Calculated properties

Task: estimate the r2SCAN result for cubic Ba₂MgMoO₆ (Fm-3m, cubic).
Answer: effective LO phonon energy ħω_LO 69 meV

Task: estimate the r2SCAN+rVV10 result for Ga4SbAs3 (P-43m).
Answer: maximum phonon frequency 273 cm^-1, highest longitudinal-optic mode frequency at the Brillouin zone centre 273 cm^-1, DOS-weighted average phonon frequency ω_av 172 cm^-1, Debye temp. (from avg. phonon frequency) 331 K, largest gap in the vibrational density of states (VDOS) 0 cm^-1 and zero-point vibrational energy 32.1 meV atom⁻¹

Task: estimate the HSE06 + spin-orbit coupling result for electron carriers in orthorhombic BaPb (Cmcm, orthorhombic).
Answer: thermopower at 900 K for a doping level of 1e+18 cm⁻³ -18 uV/K, thermopower at 900 K for a doping level of 1e+19 cm⁻³ -18 uV/K, thermopower at 900 K for a doping level of 1e+20 cm⁻³ -20 uV/K and thermopower at 900 K for a doping level of 1e+21 cm⁻³ -31 uV/K

Q: What does r2SCAN give for orthorhombic Rh₃Te₂ (Cmcm, orthorhombic)?
A: The maximum phonon frequency is 217 cm^-1, the DOS-weighted average phonon frequency ω_av is 132 cm^-1, the Debye temp. (from avg. phonon frequency) is 254 K, the largest gap in the vibrational density of states (VDOS) is 0 cm^-1, the zero-point vibrational energy is 24.6 meV atom⁻¹ and the c_v at 298 K is 0.213 J/g·K.

Task: estimate the r2SCAN and HSE06 result for SrRuIrO6 (P312) (remark: signs depend on the cell's orientation).
Answer: piezo constant e14 0.10 C m⁻² and piezo constant e22 -0.29 C m⁻²

Task: estimate the r2SCAN result for monoclinic Cu₂HgSiTe₂S₂ (C2, monoclinic) (at 300 kelvin).
Answer: heat-carrier mean free path (median) 53 nm, median group velocity of heat-carrying phonons 1.7 km/s and median heat-carrier lifetime 25 ps

Q: What does r2SCAN give for tetragonal SrGeN₂ (I-42d, tetragonal) (remark: signs depend on the cell's orientation)?
A: The piezoelectric constant d14 is 6.1 pC/N and the piezoelectric constant d36 is 51.3 pC/N.

Task: estimate the r2SCAN result for hexagonal Ag₂P₃O₉ (P6₃/mcm, hexagonal) (remark: In frozen waves, with the same functional and other k-points, the mode nearest to the one at 81i cm⁻¹ lies at 66i, so that frequency is doubtful; In frozen waves, with the same functional and other k-points, the mode nearest to the one at 33i cm⁻¹ lies at 23i, so that frequency is doubtful).
Answer: Δa/a_0 in percent at a ΔV/V_0 of 1% 0.23 and % change in c per 1% change in cell volume 0.54

Q: What does r2SCAN give for rhombohedral BaHgO₂ (R-3m, rhombohedral) (at 300 kelvin)?
A: The lattice thermal conductivity (κ_l) along [100] is 6.0 W/(m K), the κ_L,b is 6.0 W/(m K) and the κ_lat (c axis) is 9.9 W/(m K).

Q: What does HSE06 + spin-orbit coupling give for holes in Mg2ZnSe2S (Cmc21)?
A: The thermopower at room temperature for a doping level of 1e+18 cm⁻³ is 532 uV/K, the thermopower at room temperature for a doping level of 1e+19 cm⁻³ is 338 uV/K, the thermopower at room temperature for a doping level of 1e+20 cm⁻³ is 171 uV/K and the thermopower at room temperature for a doping level of 1e+21 cm⁻³ is 57 uV/K.

Task: estimate the r2SCAN result for monoclinic BeAs₂ (C2/c, monoclinic).
Answer: per-axis rms displacement of Be atoms from equilibrium at 298 K 0.090 Å and per-axis rms displacement of As atoms from equilibrium at 298 K 0.077 Å

Task: estimate the r2SCAN+rVV10 result for tetragonal Cd₂SnGeAs₄ (I-4, tetragonal).
Answer: per-axis rms displacement of Cd atoms from equilibrium at 298 K 0.132 Å, per-axis rms displacement of Sn atoms from equilibrium at 298 K 0.104 Å, per-axis rms displacement of Ge atoms from equilibrium at 298 K 0.099 Å and per-axis rms displacement of As atoms from equilibrium at 298 K 0.106 Å